Simulation summary

DFT-r2SCAN run on Ta4N3 (I4/mmm), interstitial Mn, vacancy-ordered rock-salt structure (remark: not checked against measurements; the ideal crystal is unstable in this method) finished: heat of solution of Mn from bulk manganese = 5.19 eV
HSE06 ΔSCF on r2SCAN+rVV10 geometries run on clean β-Si3N4(0001) surface, surface Si atom (bonded to 3 N, and to O of the adsorbate; 0.3 Å below the adsorbate-free surface's top heavy atom; Si-N 1.62 to 1.78 Å, Si-adsorbate O 1.69 Å; one of 2 alike) beside reacted dicobalt hexacarbonyl tert-butylacetylene (split into C12H9Co2O6 (on N and Si) and H (on N)), coverage = 0.67/nm2 (remark: its lab check passed, but had no case like this; the surface is metastable, as it has a lower form; other products may be lower) finished: Si 2p3/2 binding energy (referenced to the vacuum level of the adsorbate-free surface, calibrated to one measured line) = 106.62 eV, Si 2p3/2 binding energy shift relative to the substrate peak = -0.19 eV
harmonic transition-state theory on r2SCAN+rVV10//rev-vdW-DF2 run on RhCl(PF3)2* dissociation to Rh(PF3)2* + Cl* on O/Rh(111) with 10.2 O atoms/nm², in-plane cell area 1.57 nm² (remark: the same calculation in rev-vdW-DF2 missed its lab check on clean surfaces' barriers; the barrier may be too high, as the path starts above the reactants' lowest state; the slab's lower magnetic state isn't used; may be too fast, as any rise to the separated fragments isn't counted) finished: log10 of the rate constant of the forward reaction in s⁻¹ at 200 °C = 4.7, log10 of the rate constant of the forward reaction in s⁻¹ at 300 °C = 6.2, log10 of the rate constant of the forward reaction in s⁻¹ at 400 °C = 7.2, log10 of the reactive uptake coefficient at 300 °C, excluding site blocking by the layer = 0.0
DD-PBE0 on HSE06 geometries run on zinc blende gallium arsenide, (O(As) + S(As)) complex, charge +1, spin 1/2, about Cs symmetry, nucleus: Ga with 4 As at 2.45 Å, 4.08 Å from the atom with the most spin, mean of 2 alike (remark: this charge is never the stable one) finished: net unpaired spin inside the atomic Voronoi polyhedron = 0.025 electrons
G0W0@ωB97X-D3(BJ)//ωB97X-D3(BJ) run on gaseous InCl2, name: indium dichloride (remark: not checked against measurements) finished: electron binding energy of occupied level 1, numbered downward from the highest with degenerate levels taken together = 9.2 eV, electron binding energy of occupied level 2, numbered downward from the highest with degenerate levels taken together = 11.6 eV, electron binding energy of occupied level 3, numbered downward from the highest with degenerate levels taken together = 11.9 eV, electron binding energy of occupied level 4, numbered downward from the highest with degenerate levels taken together = 12.2 eV, electron binding energy of occupied level 5, numbered downward from the highest with degenerate levels taken together = 12.8 eV, electron binding energy of occupied level 6, numbered downward from the highest with degenerate levels taken together = 14.2 eV
DFT-HSE06 run on silicon vacancy near the interface between SiO2 and Si0.75Ge0.25(110) strained to the Si lattice, 0.8 Å inside Si0.75Ge0.25 measured from interface 1, 1 O + 3 Si first neighbours, Fermi energy at the top of the Si0.75Ge0.25 valence band, μ_Si referenced to Si (remark: one site in one model; includes a wider rearrangement of the stack; not converged with the cell's size; not checked against measurements) finished: formation energy for a defect charge of +2 = 2.67 eV
rev-vdW-DF2 run on adsorbed cyclo[CH2CH2CH2CH2CH] on Al-terminated ZrAl3(110) in the D0₂₃ structure finished: net Bader charge of the adsorbate = -0.75 e, ΔWF on adsorption, 1.47 nm² per adsorbate = -0.05 eV, highest unscaled harmonic adsorbate frequency ω_max = 2994 cm⁻¹
ωB97X-D3(BJ) run on the transition state of the gas-phase protolysis TaBr3Cl2 + HCl → TaBr2Cl3 + HBr, singlet path finished: H···Br separation in the nascent bond = 1.66 Å, forming-bond H-Br Mayer BO = 0.51